Simulation summary

* Mg4La2PtCu (Amm2), Zn substituting for Cu, 1 in 4: HSE06 hybrid DFT (remark: doubtful: it includes the strain energy of another functional's geometry) substitution energy -0.02 eV
* monoclinic AgAuSn2 (P2_1/m, monoclinic): r2SCAN meta-GGA (remark: doubtful: it relaxed to a cell whose proportions differ from the given one's by over 8%) mean density of states in a window of roughly ±0.2 eV centred on EF 0.404 states/eV per atom
* orthorhombic AsP2Rb2 (Fmmm, orthorhombic), neutral antisite P on the As sublattice, supercell size: 50 atoms: B1WC calculated widest gap in the density of states around EF 1.459 eV, calculated ε(lowest unoccupied) − ε(highest occupied) 1.459 eV
* Mg7Sc (Fm-3m), Hf substituting for Sc, 1 in 8: r2SCAN+SOC (remark: doubtful: it includes the strain energy of another functional's geometry) substitution energy 0.72 eV
* Rh6B2Sn3Bi2 (P-62m): HISS mean density of states in a window of roughly ±0.4 eV centred on EF 0.310 states/eV per atom
* monoclinic Br2CdI2Pb (C2/m, monoclinic), neutral interstitial Cu atom, supercell size: 36 atoms: r2SCAN+D3(BJ) calculated widest gap in the density of states around EF 2.345 eV, calculated ε(lowest unoccupied) − ε(highest occupied) 0.000 eV
* orthorhombic ordered Si0.5Ge0.5 (001) (Pmma, orthorhombic), 16.6 Å film with H-terminated surfaces: vdW-DF-cx EA 3.72 eV
* B2C8N8Zn, free-standing 2D crystal: DFT (PBEsol) EA 4.62 eV
* Sc2Y3, thin (001)-oriented layer, ~8 Å slab cut parallel to {11-21} of the hexagonal parent structure, with La occupying the outermost Sc sites: r2SCAN meta-GGA mean density of states in a window of roughly ±0.2 eV centred on EF 1.624 states/eV per atom
* rhombohedral Ga7P6Sb (R3m, rhombohedral), neutral P vacancy (site 6 of 6), pure-element reservoirs, 42-atom supercell: SOGGA11 (remark: doubtful: it includes the strain energy of another functional's geometry) ΔEf 2.29 eV
* Ca5As4P4 (C2/m), (010) surface, 12.1 Å film: r2SCAN+D3(BJ) calculated bandgap 1.49 eV
* orthorhombic AuBaCu2Pt2 (Cccm, orthorhombic): PET-OMAD-S (machine-learned potential) G_Hill 42.12 GPa, polycrystalline Young's modulus (Hill) 112.5 GPa, frequency of the highest optical mode at Γ in the computed cell 218.6 cm^-1, enthalpy of mixing ΔH_mix from the P6/mmm end members BaPt2Au3 and BaPt2Cu3 -8.597 meV/atom, Poisson's ratio νH in the Hill approximation 0.336, speed of sound (longitudinal, polycrystalline) 3.645 km/s